Simulation summary

| Crystal | Space group | Case | Method | Remark | Result |
|---|---|---|---|---|---|
| ZB indium monophosphide | - | beryllium-on-indium substitution next to a phosphorus-on-indium antisite (Be_In–P_In), charge +1, Cs symmetry, local vibrational mode: the 14th highest of 14 found about its light atoms, in a phonon gap | r²SCAN | further local modes may be missing; the cell may be too small | vibration angle of the defect's P atom from a ⟨100⟩ direction 9 ° |
| amorphous gallium zinc oxide with an atomic Ga:Zn ratio of 1:1 | - | Zn atom (bonded to 4 O; to 5 O without the defect; 2.75 Å from the defect) at an O vacancy (charge +2; the missing O was bonded to 1 Ga and 3 Zn; nearest metals Ga at 2.1 Å, Zn at 2.7 Å, Zn at 2.8 Å, Zn at 2.9 Å and Ga at 3.2 Å) | r²SCAN | such values missed their lab check; a learned potential made the glass; includes a lasting rearrangement of the glass | zinc-67 quadrupolar coupling C_Q 15.1 MHz; asymmetry parameter η of the electric field gradient tensor 0.57 |
| short-circuited TiN(111)/Pca2_1-ZrO2(001)/TiN(111) heterostructure with each electrode terminated by its Ti plane | - | 8 cation planes thick, rock-salt TiN strained to fit the film, abrupt single-domain model, polarization counted from cubic fluorite, with 1/2 O added for each outermost cation at its top interface, polarized away from the top interface | RPBE on r²SCAN+rVV10 geometries | not checked against measurements; includes any change in the interface's reconstruction | formation energy of the O-rich interface from the stoichiometric one, referenced to O2 at 0 K without correction -4.79 eV per O added |
| 4H-carborundum | - | carbon-on-silicon antisite next to a scandium-on-silicon substitution (C_Si–Sc_Si), 4H, q = -1, Si site (4 × C at 1.88–1.89 Å) | r²SCAN | such values missed their lab check | initial-state shift in C 1s core-electron binding energy (ΔCEBE) from its perfect-crystal value, for a single atom 1.1 Å from the defect center -0.66 eV; initial-state shift in C 1s core-electron binding energy (ΔCEBE) from its perfect-crystal value, for a single atom 1.5 Å from the defect center 3.12 eV; mean initial-state C 1s binding energy shift of 2 atoms at 2.3 Å from the defect centre, relative to the pristine crystal 0.45 eV; mean initial-state Si 2p binding energy shift of 2 atoms at 2.6 Å from the defect centre, relative to the pristine crystal -0.44 eV; initial-state shift in C 1s core-electron binding energy (ΔCEBE) from its perfect-crystal value, for a single atom 2.6 Å from the defect center -1.25 eV; initial-state shift in C 1s core-electron binding energy (ΔCEBE) from its perfect-crystal value, for a single atom 2.7 Å from the defect center -1.36 eV |
| a-WO3 | - | one H2 molecule, lowest-energy solute site in one amorphous cell, centred 2.89 Å from the nearest atom of the solute-free host, minimum solute–host separation r(H–O) = 2.65 Å | rev-vdW-DF2 on r²SCAN+rVV10 geometries | not checked against measurements; a learned potential made the glass; its cells are open ones, with large voids | solution energy (relative to the free gas, negative if bound) -0.10 eV |
| Rh(CH2CHCH2)3(ads) on NH-precovered Rh(211) with a NH areal density of 7.9 × 10^14 cm⁻² | - | surface cell area 1.78 nm² | r²SCAN+rVV10//rev-vdW-DF2 | the same calculation in rev-vdW-DF2 missed its lab check on clean surfaces; an adsorbed state may be short-lived; the slab's lower magnetic state isn't used | E_ads (negative if bound) -2.24 eV |
| β-Ga2O3 (C2/m) with V on 1.67% of the Ga sites (6.3×10²⁰ cm⁻³) | - | periodic array of neutral dopants, site beside 6 O, at the undoped r2SCAN lattice, no spin-orbit coupling | r²SCAN | not checked against measurements; one dopant per cell can't show mixed charge states | number of free charge carriers in the host bands per impurity atom 0.00 |
| rutile TiO2 with 1 Ti replaced by Er and 1 by Ta in a supercell of 16 formula units | - | most stable ordering identified (Cm), optimized at zero stress, undistorted rutile axes labeled so that a ≤ b | PBEsol on r²SCAN+rVV10 geometries | not checked against measurements; the rutile cell can't hold a distortion that may lower it | mean Z*aa(Ta) 7.42 e; average Z*bb(Ta) 7.42 e; average Born effective charge of Ta along the c axis 8.63 e; mean Z*aa(O) -3.06 e; average Z*bb(O) -3.06 e; average Born effective charge of O along the c axis -3.66 e |
| Cu3Sn | Pmmn, No. 59 | D0a, b < c < a, (010)[100] shear, other stress components relaxed | GGA-PBEsol | - | Cauchy shear stress at 19.2% shear strain 5.59 GPa; Cauchy shear stress at 21% shear strain 5.33 GPa |
| 5-layer stack of MoSe2 in AbA BcB CaC AbA CaC stacking | - | bottom-up stacking notation, uppercase anions | HSE06 on r²SCAN+rVV10 geometries | not checked against measurements | E_VBM(Γ) − E_vac (top side) -5.418 eV; fraction of the VBM state localized on layer 1 from the bottom 1 %; fraction of the VBM state localized on layer 2 from the bottom 11 %; fraction of the VBM state localized on layer 3 from the bottom 36 %; fraction of the VBM state localized on layer 4 from the bottom 42 %; fraction of the VBM state localized on layer 5 from the bottom 10 % |
| amorphous gallium zinc oxide with an atomic Ga:Zn ratio of 1:5 | - | Zn atom (bonded to 4 O; 2.44 Å from the defect) at interstitial H (charge +1; as a hydroxyl; nearest metals Zn at 2.3 Å, Zn at 2.4 Å, Zn at 2.4 Å, Ga at 2.6 Å and Zn at 3.1 Å) | r²SCAN | such values missed their lab check; a learned potential made the glass; includes a lasting rearrangement of the glass | zinc-67 quadrupolar coupling C_Q -26.8 MHz; asymmetry parameter η of the electric field gradient tensor 0.37 |
| CaF2 | Fm-3m | K on Ca's site | DD-RSH-CAM | this method missed its lab check on levels | E_ZPL (electron capture, initial charge 0) 9.62 eV; relaxation energy for electron capture in charge state 0 3.46 eV; ⟨ħω⟩ (e⁻ capture, initial q = 0) 63 meV; S (Huang–Rhys, lower bound) for e⁻ capture at q = 0 55.2; classical electron capture barrier ΔEb (initial charge 0) 2.74 eV; emission peak energy for radiative electron capture in charge state 0 6.16 eV |
| bimolecular gas-phase exchange WH(O)2Cl + BH3 → WH2(O)2 + BH2Cl | - | - | collision-limit rate theory on r²SCAN-D4//ωB97X-D3(BJ) | not checked against measurements; no saddle was found, and the real rate may be far lower; the pair may be trapped as a complex | base-10 logarithm of an upper limit to the limiting high-pressure rate constant k∞ in cm³ molecule⁻¹ s⁻¹ at 100 °C -17.1; base-10 logarithm of an upper limit to the limiting high-pressure rate constant k∞ in cm³ molecule⁻¹ s⁻¹ at 200 °C -15.3; base-10 logarithm of an upper limit to the limiting high-pressure rate constant k∞ in cm³ molecule⁻¹ s⁻¹ at 300 °C -14.2; base-10 logarithm of an upper limit to the limiting high-pressure rate constant k∞ in cm³ molecule⁻¹ s⁻¹ at 400 °C -13.4 |
| a-La2Hf2O7 | - | reaction Hf-O + NH3 → Hf-NH2 + H-O of one molecule with one Hf-O bond, at one 1.99 Å bond picked for a low product, with the attacked Hf bonded to 5 O, and the leaving O to 2 Hf and 2 La at angles of 95°, 124° and 127° to the bond | r²SCAN+rVV10 | a learned potential made the glass; other bonds change too; the attacked bond doesn't fully break | ZPVE contribution to the reaction energy ΔEr (w.r.t. the gas-phase reactant and guest-free glass) 0.07 eV |
| AlN(000-1) covered with H | - | reaction Zn(C2H5)2(g) + H* → ZnC2H5* + C2H6(g) (exchange with a surface group; the molecule's C atom bonds to the surface group's H atom, and the rest of the molecule stays on the surface) at a surface N atom, 0.75 ML H (per top-layer atom), cell area 1.00 nm² | rev-vdW-DF2//r²SCAN+rVV10 | not checked against measurements | E_ads before reaction (negative = bound) -1.00 eV; reaction energy after byproduct desorption, relative to the separated reactants -0.86 eV; ΔE (separated reactants → adsorbed products, before desorption) -1.11 eV; ΔE for desorption of the volatile product 0.24 eV |
| near-interface V_Ga for SiO2 on polar-face GaN | - | 1.2 Å deep in GaN from interface 2, the N-polar (000-1) face of GaN in contact with SiO2, 4-fold N coordinated | HISS | one site in one model; a metastable level in HSE06; the defect moves or rebonds away from this site; not converged with the cell's size; an unsure charge correction; the same calculation in HSE06 missed its lab check | -2/-3 trap level above the GaN valence band edge 2.39 eV |
| F_O in a-InGaZnO4 (cooling rate 3 K/ps) | - | averaged over sites | HSE06 (relaxed in HSE06) | a learned potential made the glass; not checked against measurements; some of the neutral vacancies are shallow in r2SCAN, and may ionise in a larger cell | Fermi level, counted upwards from the conduction band minimum, at which the ion takes two electrons and parts into a neutral O vacancy and a distant ion (charge +1) 0.60 eV |
| dissociation of adsorbed C2H2 into CHC* and H* on Al-terminated NiAl(100) | - | - | harmonic transition-state theory on rev-vdW-DF2 | this method missed its lab check on barriers | log10 of the forward rate constant in s⁻¹ at 200 °C -0.4; log10 of the forward rate constant in s⁻¹ at 300 °C 2.0; log10 of the forward rate constant in s⁻¹ at 400 °C 3.7; log10 of the reverse rate constant in s⁻¹ at 300 °C, per site at unit coverages 5.0; log10 of the reactive uptake coefficient per gas-surface collision at T = 300 °C 0.0 |
| reaction Zr(N(CH3)2)4* → Zr(N(CH3)2)3* + N(CH3)2* on Al-terminated D023-ZrAl3(110) | - | - | optB88-vdW//rev-vdW-DF2 | the same calculation in rev-vdW-DF2 missed its lab check | activation energy from the adsorbed reactant 0.21 eV; transition-state energy relative to the gas-phase reactant -2.46 eV |
| wurtzite zinc monoxide | - | silver-on-zinc substitution next to a lithium-on-zinc substitution (Ag_Zn–Li_Zn), charge 0, spin 1, about Cs symmetry, nucleus: Zn with 4 O at 1.92 to 2.01 Å, 3.34 Å from the atom with the most spin, mean of 2 alike | r²SCAN on HSE06 geometries | - | Voronoi spin population of the atom 0.008 electrons |
| reaction Ru(acac)2(CO)2* → Ru(acac)(CO)2* + acac* on Al-terminated RuAl(100) | - | acac: acetylacetonate | RPBE//rev-vdW-DF2 | this method puts whole depositions too far uphill | surface reaction energy ΔE, each adsorbate in its own cell -1.65 eV |
| TiO2(001) (anatase, hydroxylated, terminal OH at 4.7 nm⁻²) | - | surface Ti atom (bonded to 5 O, and to I of the adsorbate; 1.6 Å below the adsorbate-free surface's top heavy atom; one of 3 alike) beside intact adsorbed HfI4, surface concentration Γ = 0.78 nm⁻² | r²SCAN ΔSCF on r²SCAN+rVV10 geometries | its lab check passed, but had no case like this; the real surface's full reconstruction is left out; its calibration, in a metal, may not carry over; less sure, as electrons probably drifted into a level that the hole pulls down; less sure for a transition metal in a compound | Ti 2p3/2 binding energy (referenced to the vacuum level of the adsorbate-free surface, calibrated to one measured line) 463.07 eV |
| O-decorated interface (7 O/nm²) between two C40 VSi2(0001) crystals | - | bottom-to-top order, close-packed directions parallel | PBEsol + Landauer transport | the same calculation in r2SCAN missed its lab check on sharp joins of pure metals; an idealized interface; its magnetic state is unsure; a lower structure may exist | spin-up areal resistance 6.55 fΩ m²; AR_↓ 6.11 fΩ m² |
| reaction Ni(CH2CHCH2)2* → Ni(CH2CHCH2)* + CH2CHCH2* on Ni-terminated δ-Ni2Si(100) (axes b < a < c) precovered with 2.9 N(CH3)2 per nm² | - | surface cell area 1.05 nm² | harmonic transition-state theory on r²SCAN+rVV10//rev-vdW-DF2 | the same calculation in rev-vdW-DF2 missed its lab check on clean surfaces' barriers; the layer rearranges into a higher form than its reference, and a lower one may exist; an adsorbed state may be short-lived; DFT didn't follow the whole path; may be too fast, as any rise to the separated fragments isn't counted | log10 of the forward rate constant in s⁻¹ at 200 °C 10.0; log10 of the forward rate constant in s⁻¹ at 300 °C 10.5; log10 of the forward rate constant in s⁻¹ at 400 °C 10.9 |
| amorphous indium zinc oxide with an atomic In:Zn ratio of 1:2 | - | Zn atom (bonded to 3 O at 1.89 to 1.93 Å), defect-free quenched configuration #7 | LAK on r²SCAN geometries | such values missed their lab check; a learned potential made the glass | zinc-67 quadrupolar coupling C_Q 52.8 MHz |
| α-cristobalite SiO2(101) surface with 4.9 single silanol groups/nm² | - | reaction O-SiHCl2* + OH → O-SiCl2* + H2O (hydrogen abstraction by a radical; following O-H* + SiHCl3 → O-SiHCl2* + HCl; the grafted Si is bonded to one O of the surface), 1.63 nm² supercell | HSE06-D3(BJ)//r²SCAN+rVV10 with a ωB97M-V cluster correction | not checked against measurements; a higher saddle may lie on the way; depends by tenths of an eV on whether the radical is hydrogen-bonded; depends on whether the radical takes a hydrogen bond; the saddle covers only a later part of the step; the saddle covers only part of the step | transition-state energy relative to the adsorbed products 1.24 eV |
| decomposition of *CH3OH to *CH3 and *OH on CH2CHCH2-modified Mo(110) (CH2CHCH2 coverage 2.7 nm⁻²) | - | surface cell area 1.12 nm² | harmonic transition-state theory on r²SCAN+rVV10//rev-vdW-DF2 | the same calculation in rev-vdW-DF2 missed its lab check on clean surfaces' barriers; only an estimate, as no saddle converged | log10 of the forward rate constant in s⁻¹ at 200 °C 7.1; log10 of the forward rate constant in s⁻¹ at 300 °C 8.4; log10 of the forward rate constant in s⁻¹ at 400 °C 9.3; log10 of the reverse rate constant in s⁻¹ at 300 °C, per site at unit coverages -9.0 |
| wurtzite GaN | P63mc | P on N's site next to interstitial H, net spin 1 μB at charge 0 and 0 μB at charge -1, in a metastable form at charge -1 | HISS + one-dimensional multiphonon theory with HSE06 coupling | one charge is never the lowest (negative U); other routes probably dominate; depends on where the coupling is taken; such values missed their lab check badly, and real capture can be far faster | σp (direct multiphonon, 300 K, q = -1) 4.4e-22 cm² |
| Si DB with Si_2O backbonding near the HfO2/Si(001) interface | - | 0.4 Å into the Si from interface 1, the upper (001) face of Si against HfO2, total charge 0, reaction: Si-H + HF → Si-F + H2 | r²SCAN | one path at one site in one model; only H's modes are counted; not checked against measurements | ΔZPE of the forward barrier for H -0.098 eV; forward-barrier shift from zero-point motion with deuterium -0.069 eV; zero-point shift of the backward barrier, protium 0.016 eV; zero-point shift of the backward barrier, ²H 0.011 eV; ZPE correction to the reaction energy (H) -0.114 eV; zero-point energy contribution to ΔE of reaction, with deuterium -0.080 eV |
| tungsten silicide | I4/mmm, No. 139 | gallium diffusion via vacancies, substitutional on the Si site, paired with V_Si | optB86b-vdW on r²SCAN geometries | not checked against measurements; activation energies built on it missed their lab check | Em in the (001) plane 0.63 eV; Em (3D), upper bound 1.18 eV; highest saddle-point energy for solute jumps, relative to the most stable solute–vacancy pair 0.38 eV |
| Sn-for-Si substitution near the SiO2/Si3N4 interface | - | a-SiO2 side, 1.2 Å from interface 2, local coordination 1 N + 3 O | HISS | one site in one model; the same calculation in HSE06 missed its lab check | thermodynamic charge-state transition energy (0/-1) measured from the valence band top of amorphous Si3N4 3.14 eV; thermodynamic charge-state transition energy (-1/-2) measured from the valence band top of amorphous Si3N4 3.43 eV |
| subsurface interstitial H under the Cu(100) surface | - | the most weakly bound atom of an adsorbed layer of 10.2 H atoms/nm² (6 per cell), with the others left on the surface, most stable site up to 2.15 Å deep | BEEF-vdW on rescaled rev-vdW-DF2 geometries | the same calculation in rev-vdW-DF2 missed its lab check on pure metals; a host atom moved far off its site; metastable, as a structure with another adatom moved lies lower; reference state: metastable, as a structure with another adatom moved lies lower | ΔE relative to on-surface H 0.20 eV |